r2SCAN predicts that the (0 0 1) NaAlSi₈(CN₂)₆N₈ surface (No. 3) has a γ_surf of 0.8 J m⁻².